DFT results

Compound  Space group  Functional  DOS at the Fermi level [per eV per atom]
La3RuIn3Ge2  P-62m  DFT-r2SCAN  0.44
CaAu4As  F-43m  DFT-r2SCAN  0.40
Sn2Bi2Po5  P-3m1  r2SCAN+rVV10  0.002
Sc6SnSb2Se3  C2/m  DFT-r2SCAN  0.36
Ni2AuZn8  C2/m  DFT-r2SCAN  0.29
LaSc2Ga4  Immm  DFT-r2SCAN  0.59
CaPd2AsP  I4/mmm  DFT-r2SCAN  0.39
V2Ga3  P4/m  DFT-r2SCAN  0.45